rhombohedral RbLuSe2(10-14) deposited on TiO2(100) [P42/mnm] / r2SCAN+rVV10 / work of separation 0.709 J/m² / shortest distance across 2.22 Å / interface dipole -1.07 eV
orthorhombic ScGe(010) deposited on cubic CuCl(110) / r2SCAN+rVV10 (remark: this method failed a lab check: work of separation) / work of separation 1.15 J/m²
cubic CaO(100) deposited on cubic antiperovskite Ca3PN(110), fit 2 / r2SCAN+rVV10 / work of separation 0.626 J/m² / shortest distance across 2.30 Å / interface dipole -0.449 eV
hexagonal MgTe(10-10) deposited on monoclinic Nb2O5(111) / r2SCAN+rVV10 / work of separation 0.838 J/m² / shortest distance across 2.00 Å / interface dipole 1.02 eV
Pm-3m NiAl(110) on P63/m Nb3Se4(10-10) / r2SCAN+rVV10 / work of separation 1.45 J/m² / shortest distance across 2.42 Å / contact potential 1.30 eV
P3121 Se(10-10) on P63/mmc MoSe2(0001) / r2SCAN+rVV10 with HSE06 band edges / valence offset (film less substrate) -0.0191 eV / conduction offset (film less substrate) 0.155 eV
CH/PtSeS heterobilayer / r2SCAN+rVV10 with HSE06 band edges / electron barrier from the lower sheet into the upper 3.49 eV
P63mc ZnO(10-10) on P21/c TaON(100) / r2SCAN+rVV10 / work of separation 1.03 J/m² / shortest distance across 1.89 Å / interface dipole -0.455 eV
Fm-3m Pd(111) on P63/mmc InGaO3(0001) / r2SCAN+rVV10 with HSE06 band edges (remark: this method failed a lab check: a barrier's change between two metals on one substrate) / electron barrier 0.219 eV / hole barrier 3.08 eV
IrGe/InP(110) metal-semiconductor junction / r2SCAN with HSE06 band edges (remark: this method failed a lab check: a barrier's change between two contacts on one III–V crystal; this method failed a lab check: a barrier's change between two nitrides or other such compounds on Si or Ge) / electron barrier 0.360 eV / hole barrier 0.976 eV
TiSi2(010) [Cmcm] deposited on hexagonal MoTe2(0001) / r2SCAN+rVV10 / shortest distance across 2.72 Å / interface dipole -0.587 eV
Fm-3m Au(110) on Fd-3m Gd2Ti2O7(110) / r2SCAN+rVV10 (remark: this method failed a lab check: work of separation) / work of separation 0.704 J/m²
cubic CdTe(110) deposited on tetragonal AlInAs2(112) [zincblende (110)] / r2SCAN+rVV10 / work of separation 0.458 J/m² / shortest distance across 2.62 Å / interface dipole -0.0838 eV
hexagonal Ti(0001) deposited on cubic Rb2PbCl6(111) / r2SCAN+rVV10 (remark: this method failed a lab check: work of separation) / work of separation 2.98 J/m²
1L-WSi2N4 on a PdTe2 electrode / r2SCAN+rVV10 / unrelaxed work of separation 0.276 J/m² / spacing 3.53 Å / work function of the contact 4.80 eV / change of vacuum level on adding the sheet -0.220 eV
orthorhombic Sc2Te3(001) deposited on trigonal SiO2(10-11), fit 2 / r2SCAN+rVV10 / shortest distance across 1.92 Å
TiSi2(001) [Fddd] deposited on β-BeO2H2(101) / r2SCAN+rVV10 / shortest distance across 2.06 Å / interface dipole 1.24 eV
P-31m SrSb2O6(10-12) on Cmcm Ta3N5(110) / r2SCAN+rVV10 / work of separation 1.58 J/m² / shortest distance across 2.09 Å / interface dipole 0.530 eV
β′-TaRu(110) deposited on fcc Co(111) / r2SCAN+rVV10 / work of separation 4.91 J/m² / shortest distance across 2.44 Å / contact potential -0.453 eV
β-Mo2N / r²SCAN / density 9.53 g/cm³ / energy above competing phases 44 meV/atom / cohesive energy 5.67 eV/atom / states at Fermi level 0.68 per eV per atom [measured: density = 9.3 g/cm³ (β, tetragonal)]
TiAl3-type InPd3 / r²SCAN / bulk modulus 161 GPa
1L-TiS3 on a Pt(100) electrode / r2SCAN+rVV10 (remark: the sheet didn't stay whole) / unrelaxed work of separation 2.11 J/m² / spacing 2.17 Å / work function of the contact 5.82 eV / change of vacuum level on adding the sheet -0.937 eV
Pmmn Ag3Sn(001) on R-3c TeO3(10-11) / r2SCAN+rVV10 / shortest distance across 1.97 Å / interface dipole -1.66 eV
fcc Ag(111) deposited on Mn5Si3-type Y5Si3(10-10), fit 4 / r2SCAN+rVV10 / work of separation 2.27 J/m² / shortest distance across 2.50 Å / contact potential 0.163 eV